First-principles data

Within DFT-LDA, an Au dopant on a Hg site (AuHg) in BaHg2 intermetallic (Imma) (1 of 16 replaced) is found to have a density of states within about 0.4 eV of the Fermi energy of 0.564 states/eV per atom.
A Bi dopant on a Ca site (BiCa) in SrCaNb2O6 (strontium calcium niobium oxide) (I-42m) (1 of 4 replaced) was studied in HSE06 hybrid DFT, where its density of states within about 0.4 eV of the Fermi energy equals 0.244 states/eV per atom.
An Au dopant on a Pd site (AuPd) in PdCuIn4 intermetallic (I422) (Au doping level: 25%) was studied in TM, where its density of states within about 0.4 eV of the Fermi energy equals 0.377 states/eV per atom.
Within v2-sregTM, neutral Y on the Ni site (YNi) in YNi2GeP (I4mm) (25-atom simulation cell) is found to have a density of states within about 0.4 eV of the Fermi energy of 0.399 states/eV per atom.
Within vdW-DF3-opt1, a Zr dopant on a Ca site (ZrCa) in Ca2Pd3Zn intermetallic (R-3m) (1 of 8 replaced) is found to have a density of states within about 0.4 eV of the Fermi energy of 0.459 states/eV per atom.
Within DFT (PBEsol), a Pd dopant on a Co site (PdCo) (site 2 of 2) in TiCo4Al5 intermetallic (P4/mmm) (1 of 16 replaced) is found to have a density of states within about 0.4 eV of the Fermi energy of 0.576 states/eV per atom.
A neutral Te interstitial in Sc4P3Te (P63/mmc) (48-atom cell) was studied in MVS, where its density of states within about 0.4 eV of the Fermi energy equals 0.280 states/eV per atom.
A neutral O vacancy in LaMn7O12 (Im-3) (40-atom cell) was studied in HSE06 hybrid DFT, where its density of states within about 0.4 eV of the Fermi energy equals 0.077 states/eV per atom, its spin polarisation near the Fermi level equals 35.27 %, its total magnetic moment per cell equals 57.98 Bohr magnetons and its maximum site-projected spin moment equals 4.141 Bohr magnetons.
Within HSE06 hybrid DFT, Ta substituting for Ca in SrCa2Zn9 (C2/m) (1 in 6) is found to have a density of states within about 0.4 eV of the Fermi energy of 0.393 states/eV per atom.
A Zr dopant on a Nb site (ZrNb) (3-fold site) in HfNb2WC3 (hafnium niobium tungsten carbide) (R3m) (1 of 14 replaced) was studied in rev-vdW-DF2, where its density of states within about 0.4 eV of the Fermi energy equals 0.380 states/eV per atom.
Within r2SCAN meta-GGA, a Sc dopant on an Y site (ScY) in Y2NiAs2 (yttrium nickel arsenide) (P63/mmc) (1 of 12 replaced) is found to have a density of states within about 0.4 eV of the Fermi energy of 0.256 states/eV per atom.
A neutral vacancy on the Mo sublattice (VMo) (next to 5 S and 1 Se) in NbMo3S7Se (Cm) (24-atom simulation cell) was studied in HSE06+D3(BJ) (remark: doubtful: the cell, or its vacuum, may be too small for this result), where its density of states within about 0.4 eV of the Fermi energy equals 0.294 states/eV per atom.